Calculated properties

Mg4SSeTe2 in Amm2 by PBE+D3(BJ) (remark: doubtful: it includes the strain energy of another functional's geometry) → energy relative to the ordered Pmm2 structure 5.283 meV/atom